According to r2SCAN meta-GGA, Cd$_2$Zn$_5$HgS$_2$Te$_6$ (Amm2) has a volume of 28.4 Å³ per atom.
At the GGA-PBEsol level, P replacing S in In$_2$S$_2$Se (I4$_1$md) (substituted fraction x = 1/16) (remark: doubtful) shows a calculated widest gap near the Fermi level of 0.981 eV.
At the GAM level, a (0001)-oriented film of Au$_2$In$_3$ (≈13 Å thick, In → Sn substitution at the outermost In sites) shows a calculated band gap of 0.00 eV.
According to r2SCAN+SOC, Ag$_2$GeS$_2$Te (Imm2) (remark: doubtful: it includes the strain energy of another functional's geometry) has an energy of formation of -0.24 eV per atom.